amorphous InGaZnO4 (cooled at 270 K/ps), Ga atom (bonded to 4 O; 3.57 Å from the defect) at an O vacancy holding one H (charge +1; as H on metal; the missing O was bonded to 2 In and 2 Zn; nearest metals Zn at 2.0 Å, Zn at 2.0 Å, In at 2.1 Å, Zn at 3.2 Å and Ga at 3.3 Å) by r²SCAN (remark: not checked against measurements; a learned potential made the glass; includes a lasting rearrangement of the glass; without the cell's charged background, about 0.2 eV higher per unit of positive charge; with the core hole its sign may differ) -> initial-state chemical shift of the Ga 1s binding energy from its mean in the defect-free film 0.02 eV, Ga 1s binding energy shift in the initial-state approximation, relative to the same atom without the defect -0.07 eV
non-crystalline In-Ga oxide of metal composition In:Ga = 1:1, Ga atom (bonded to 6 O; 3.43 Å from the defect) at interstitial H (charge -1; as H on metal; nearest metals In at 1.8 Å, Ga at 2.1 Å, In at 2.3 Å, Ga at 3.3 Å and In at 3.4 Å) by r²SCAN (remark: not checked against measurements; a learned potential made the glass; usually not the lowest form at this charge; without the cell's charged background, about 0.2 eV higher per unit of positive charge; with the core hole its sign may differ) -> initial-state chemical shift of the Ga 1s binding energy from its mean in the defect-free film -0.25 eV, Ga 1s binding energy shift in the initial-state approximation, relative to the same atom without the defect -0.23 eV